Simulation summary

When NbMnCoIn (F-43m) is calculated with GGA-PBEsol (remark: without LO-TO splitting), the highest-frequency Γ mode without LO–TO splitting is 249 1/cm.

We ran GGA-PBEsol on Ti2NiAl5 (P2, #3) (at 4 gigapascals) and found that its calculated bandgap is 0.0 eV.

When K6ZnSe4 (P6_3mc, #186) (biaxially strained by +0.75% in the (0001) plane) is calculated with r²SCAN, the mh* (harmonic average over directions) is 1.118 m0, the energy relative to the unstrained structure is 0.404 meV per atom and the half-trace of the in-plane stress tensor (compression negative) is 0.300 GPa.

In the lab, WAl12 (Im-3) shows a density of 3.869 g/cm³ (X-ray) and a = 7.58 Å (WAl12 type). When WAl12 (Im-3, #204) is calculated with GGA-PBEsol, the calculated density is 3.933 g cm⁻³, the avg. NN distance rNN is 2.717 Å, the cell length a is 7.540 Å and the average of the 12 shortest interatomic distances from the W site is 2.717 Å.